Q: What does GGA-PBEsol give for RbSc3Bi2Te2 [R-3m]?
A: The ρ_ph(300 K) along the most conductive axis is 39.47 μΩ·cm, the maximum-to-minimum directional resistivity ratio is 10.59, the phonon-limited electrical resistivity at 77 K from the Ziman formula is 9.27 μΩ·cm, the phonon-limited TCR at room temperature is 0.36 % per K, the Drude relaxation time at room temperature is 27.5 fs and the DFT-PBEsol intraband plasma frequency is 1.77 eV.

Task: estimate the anisotropic Eliashberg theory in PBEsol result for BaAlSn [P-6m2].
Answer: superconducting transition temperature from anisotropic Eliashberg theory 3.9 K